Calculated properties

Calculations on aqueous [Ru(H2PO4)2(OH)(H2O)3] (octahedral, doublet, ligand bound by 2 phosphoryl O, protonated at phosphoryl O ×4; ligand, in any protonation state: phosphate) with ωB97M-V/SMD//B3LYP-D4 with no outer waters yield a lowest Wiberg bond order from Ru to the ligand's phosphoryl O of 0.30, a maximum Ru–O_phosphoryl Wiberg bond order to the ligand of 0.41, a Wiberg index W_Ru–OH of 0.75, a minimum ruthenium–water Wiberg bond index of 0.32 and a maximum Ru–OH₂ Wiberg bond index of 0.35.